[hybrid DFT (HSE06)] monoclinic HfO2 [P21/c], Tc on Hf's site, charge +2, spin 1/2, about C1 symmetry, nucleus: Hf with 7 O at 2.02 to 2.27 Å, 3.32 Å from the atom with the most spin (remark: hardly checked against measurements for such a metal; the isotropic part lacks core polarization): ¹⁷⁷Hf Fermi contact hyperfine interaction = 8.16 MHz, dipolar ¹⁷⁷Hf hyperfine coupling constant T (A∥ = a_iso + 2T) = 0.73 MHz